{"formula": "Ta2NbCN2", "sg": "Cm", "xc": "SCAN", "remark": "doubtful: it includes the strain energy of another functional's geometry", "energy of formation [eV/atom]": -0.99}
{"formula": "In2Te5", "sg": "I4/m", "xc": "PW91", "mean electron mass [m_e]": 0.32}
{"formula": "L10 MgIn", "case": "(110) plane strained biaxially by +1%", "xc": "PET-OMat-S (machine-learned potential)", "remark": "doubtful: it relaxed to a cell whose proportions differ from the given one's by over 8%", "energy relative to the unstrained cell [meV/atom]": 0.645, "mean in-plane stress, positive in tension [GPa]": 0.458}
{"formula": "Zr3Sn", "sg": "Fm-3m", "case": "with the lattice vectors of Ti3Sn", "observed": "unstrained Zr3Sn (A15, Pm-3n): band gap = 0 eV (a metal, no gap)", "xc": "r2SCAN meta-GGA", "calculated band gap [eV]": 0.00}
{"formula": "ordered TiSi0.75Ge0.25", "sg": "P2/m", "case": "[100] axis strained uniaxially by -1.5%", "xc": "DFT (PBE)", "volume [Å³/atom]": 15.0}
{"formula": "Sr2TiIrO6", "sg": "P4/mmm", "xc": "MACE-MPA-0 (machine-learned potential)", "bulk modulus [GPa]": 171}
{"formula": "LaY2ScO6", "sg": "R3", "case": "[11-20] axis strained uniaxially by +2%", "xc": "DFT-LDA", "energy relative to the unstrained cell [meV/atom]": 3.481, "uniaxial stress, positive in tension [GPa]": 4.175}
{"formula": "CoAl", "sg": "P213", "case": "(111) plane strained biaxially by +3%", "xc": "DFT (PBE)", "density of states within about 0.2 eV of the Fermi level [states/eV per atom]": 0.855}